| Formula | Space group | Method | Remark | Result |
|---|---|---|---|---|
| lithium osmium nitride Li6OsN4 | #137 | hybrid DFT (HSE06) | - | calculated smallest direct gap 1.26 eV |
| lithium erbium tetraphosphate (LiErP4O12) | #15 | hybrid DFT (HSE06) | 4f levels left out | calculated smallest direct gap 8.11 eV |
| lithium manganese oxide Li3Mn4O8 | #12 | hybrid DFT (HSE06) | - | calculated smallest direct gap 2.98 eV |
| Ca2H3I | #164 | hybrid DFT (HSE06) | - | calculated smallest direct gap 3.17 eV; calculated energy gap including spin-orbit interaction 2.37 eV; calculated lowest direct energy gap with spin–orbit effects 3.17 eV |
| Pb3P4O13 | P-1 | hybrid DFT (HSE06) | - | calculated smallest direct gap 5.53 eV; calculated energy gap including spin-orbit interaction 5.04 eV; calculated lowest direct energy gap with spin–orbit effects 5.10 eV |
| YCmV2O8 | #119 | hybrid DFT (HSE06) | - | calculated smallest direct gap 4.04 eV; calculated energy gap including spin-orbit interaction 3.26 eV |
| C7H4N3OTl | P-1 | hybrid DFT (HSE06) | - | calculated smallest direct gap 2.95 eV; calculated energy gap including spin-orbit interaction 2.86 eV; calculated lowest direct energy gap with spin–orbit effects 2.91 eV |
| LiThAsO | P4/nmm | hybrid DFT (HSE06) | - | calculated smallest direct gap 1.18 eV; calculated energy gap including spin-orbit interaction 0.93 eV; calculated lowest direct energy gap with spin–orbit effects 0.99 eV |
| Ce3As2N2 | C2/m | hybrid DFT (HSE06) | - | calculated smallest direct gap 0.89 eV; calculated energy gap including spin-orbit interaction 0.65 eV |
| lautarite Ca(IO3)2 | P21/c | DFT (r2SCAN) | - | calculated smallest direct gap 4.16 eV; calculated energy gap including spin-orbit interaction 4.06 eV |
| lanthanum manganese selenide LaMnSe3 | #14 | r2SCAN+rVV10 | - | calculated smallest direct gap 0.21 eV |
| SrLa4Si3O13 | P63 | hybrid DFT (HSE06) | - | calculated smallest direct gap 6.47 eV; calculated energy gap including spin-orbit interaction 6.46 eV |
| Mg2AlPaS6 | R3 | hybrid DFT (HSE06) | - | calculated smallest direct gap 2.95 eV; calculated energy gap including spin-orbit interaction 2.66 eV; calculated lowest direct energy gap with spin–orbit effects 2.85 eV |
| aluminum ruthenium fluoride AlRuF6 | #148 | DFT (r2SCAN) | - | calculated smallest direct gap 0.95 eV |
| C17H26N2O9 | P1 | hybrid DFT (HSE06) | - | calculated smallest direct gap 5.85 eV; calculated energy gap including spin-orbit interaction 5.85 eV |
| Cs2ZrI4Cl2 | C2/m | hybrid DFT (HSE06) | - | calculated smallest direct gap 2.94 eV; calculated energy gap including spin-orbit interaction 2.74 eV; calculated lowest direct energy gap with spin–orbit effects 2.75 eV |
| SnLi2P2O7 | #2 | hybrid DFT (HSE06) | - | calculated smallest direct gap 5.40 eV; calculated energy gap including spin-orbit interaction 5.32 eV; calculated lowest direct energy gap with spin–orbit effects 5.36 eV |
| KV4O8 | C2/m | hybrid DFT (HSE06) | - | calculated smallest direct gap 1.51 eV |
| ordered RbSr0.5Ca0.5As | #115 | r2SCAN+rVV10 | - | calculated smallest direct gap 1.66 eV |
| rubidium zinc fluoride Rb2ZnF5 | #123 | hybrid DFT (HSE06) | - | calculated smallest direct gap 1.68 eV |
| strontium neptunium nitride Sr4NpN5 | #79 | hybrid DFT (HSE06) | - | calculated smallest direct gap 2.45 eV; calculated energy gap including spin-orbit interaction 1.95 eV; calculated lowest direct energy gap with spin–orbit effects 2.15 eV |
| strontium nickel sulfide SrNi2S4 | #11 | hybrid DFT (HSE06) | - | calculated smallest direct gap 1.94 eV; calculated energy gap including spin-orbit interaction 1.86 eV |
| barium iron zirconium oxide Ba3Fe2ZrO8 | #164 | hybrid DFT (HSE06) | - | calculated smallest direct gap 4.22 eV |
| cesium rhodium fluoride Cs2RhF6 | #139 | hybrid DFT (HSE06) | - | calculated smallest direct gap 2.34 eV |